TbLaCs2S4 (P2/m); HSE06 (remark: 4f levels left out); calculated minimum direct band gap: 3.13 eV
NaCrPuO6 (P21/c); HSE06; calculated minimum direct band gap: 2.99 eV
MnTiO3 (Cmcm); HSE06; calculated minimum direct band gap: 3.14 eV
CuRaNaF6 (P312); HSE06; calculated minimum direct band gap: 4.22 eV; calculated Eg (with SOC): 4.16 eV
Lu2O5C (Cmcm); HSE06; calculated minimum direct band gap: 6.29 eV; calculated Eg (with SOC): 6.24 eV
Rb2KYBr6 (P21/c); HSE06; calculated minimum direct band gap: 5.86 eV; calculated Eg (with SOC): 5.68 eV; calculated Eg^dir (with SOC): 5.68 eV
GdClF2 (Cmcm); HSE06; calculated minimum direct band gap: 6.55 eV
ScLiKCl5 (C2/c); HSE06; calculated minimum direct band gap: 5.23 eV; calculated Eg (with SOC): 5.23 eV
K5Rb3Cl8 (R-3m); HSE06; calculated minimum direct band gap: 6.47 eV; calculated Eg (with SOC): 6.43 eV
C9H11CuNO3 (P-1); HSE06; calculated minimum direct band gap: 4.16 eV
Cu3HoPb2Sr2O8 (P4/mmm); HSE06 (remark: 4f levels left out); calculated minimum direct band gap: 2.21 eV; calculated Eg (with SOC): 2.18 eV
C28H22Cl2CuN6O2S2 (P-1); HSE06; calculated minimum direct band gap: 3.34 eV
Ga4SrO7 (Pmn21); HSE06; calculated minimum direct band gap: 4.45 eV; calculated Eg (with SOC): 4.45 eV
Cs2Ge2Se5 (C2/c); HSE06; calculated minimum direct band gap: 2.71 eV; calculated Eg (with SOC): 2.68 eV
Li4ReO5 (P-1); r2SCAN; calculated minimum direct band gap: 0.54 eV; calculated Eg (with SOC): 0.45 eV
C14H16N14Zn (C2/m); HSE06; calculated minimum direct band gap: 4.79 eV; calculated Eg (with SOC): 4.77 eV